First-principles data

MgCd4Se5 (space group I-4), (100) surface, 9.6 Å film
functional: LDA
remark: doubtful: it includes the strain energy of another functional's geometry
surface formation energy: 0.8 J/m²

tetragonal yttrium niobium nitride (Y₄NbN₅) (space group I4), (110) slab, 5.3 Å slab
functional: r2SCAN+SOC
remark: doubtful: it includes the strain energy of another functional's geometry
surface formation energy: 1.8 J/m²

tetragonal intermetallic Co₂Pt₂NiAl(110) (space group P4mm), 7.6 Å slab
functional: GGA-PBEsol
surface formation energy: 2.4 J/m²

tetragonal strontium palladium zinc germanide (SrPdZnGe₂) (space group I4̄m2), (100) slab, 4.3 Å slab
functional: MACE-MPA-0 (machine-learned potential)
surface formation energy: 0.8 J/m²